r2SCAN meta-GGA predicts that Li2Mg3H8 (Cmce) has an electron effective mass for density of states calculations of 0.66 m0, an effective density of states in the conduction band at 300 K of 1.3e+19 per cm³, an energy separation between the two lowest conduction bands of 0.60 eV, a valence-band hole effective mass of 1.6 m0, a hole density-of-states effective mass of 2.1 m0 and an effective DOS N$_v$ (T = 300 K) of 7.8e+19 per cm³.
r2SCAN+rVV10 gives silver gallium chloride (Ag$_5$GaCl$_8$) (#82) an electron effective mass for density of states calculations of 0.49 m0, an effective density of states in the conduction band at 300 K of 8.6e+18 per cm³, an energy separation between the two lowest conduction bands of 1.17 eV, a valence-band hole effective mass of 2.2 m0, a hole density-of-states effective mass of 2.6 m0 and an effective DOS N$_v$ (T = 300 K) of 1e+20 per cm³.
r2SCAN+rVV10 gives francium neptunium oxide (Fr$_4$NpO$_5$) (#79) an electron effective mass for density of states calculations of 16 m0, an effective density of states in the conduction band at 300 K of 1.6e+21 per cm³, a splitting between the lowest CB and the next like-spin CB of 0.49 eV, a hole density-of-states effective mass of 26 m0, an effective DOS N$_v$ (T = 300 K) of 3.4e+21 per cm³ and a valence-band separation E$_{v1}$ − E$_{v2}$ within the VBM spin channel of 0.57 eV.
r2SCAN+rVV10 gives rubidium lutetium nickel sulfide (RbLuNiS$_3$) (#11) an electron effective mass for density of states calculations of 2.4 m0, an effective density of states in the conduction band at 300 K of 9.6e+19 per cm³, a splitting between the lowest CB and the next like-spin CB of 0.21 eV, a valence-band hole effective mass of 1.1 m0, a hole density-of-states effective mass of 2.2 m0 and an effective DOS N$_v$ (T = 300 K) of 8.3e+19 per cm³.